Task: estimate the r2SCAN meta-GGA result for a Zn atom (bonded to 4 O; 3.58 Å from the defect) at an O vacancy holding one H (charge -1; as H on metal; the missing O was bonded to 2 Ga and 1 Zn; nearest metals Ga at 1.6 Å, Zn at 1.6 Å, Ga at 1.9 Å, Zn at 3.6 Å and Ga at 3.8 Å) in amorphous InGaZnO4 (remark: not checked against measurements; a learned potential made the glass; metals trap two of the electrons, and in HSE06 such forms are almost never as stable as charge +1; includes a lasting rearrangement of the glass; without the cell's charged background, about 0.2 eV higher per unit of positive charge; with the core hole its sign may differ).
Answer: initial-state Zn 1s binding energy relative to the average for zinc in the defect-free film 0.09 eV and Zn 1s binding energy shift in the initial-state approximation, relative to the same atom without the defect -0.07 eV